a model fitted to full electron-phonon transport (PBEsol, on bands fitted to HSE06's, with spin-orbit coupling) predicts that Ca4SbBr5 (Cmmm) (carriers: holes) has an optimised power factor S²σ for hole doping (directional mean, model calibrated on full matrix elements) of 2.6 μW/(cm K²).

DFT-r2SCAN gives CuNb3O8 (Ibam) (temperature: 300) a c-axis lattice thermal conductivity at room temperature from the Boltzmann transport equation with r2SCAN of 2.51 W/m-K.